Computed values

Task: estimate the r2SCAN result for the recoil ejection of H from the surface of (110) face of silicon with every top atom singly terminated by hydrogen and a subsequent HCl loading of 2.4 nm⁻² (kick along the outward normal to the H atom, which has 1 H-Si bond to the surface and is outermost, 1.25 nm² cell at 0 K) (remark: on a coarse k-mesh that may miss the band edges).
Answer: theoretical band gap of the slab (before the kick) 2.17 eV